Computed values

At the LDA level, the hafnium ruthenium nitride HfRu3N4 (Pm-3m) shows a magnetic moment of 0.2 μB/atom.

According to r²SCAN, alpha-Zr2N2S (-0.8% uniaxial strain along [0001]) has a mean transverse strain of 0.192 %.

According to r²SCAN, the Sc-Ru-Ni compound Sc3Ru2Ni (Cmmm) has a formation energy of -0.6 eV/atom.

According to HSE06, the rubidium iron sulfide RbFeS2 (C2/c) has a calculated band gap of 2.6 eV.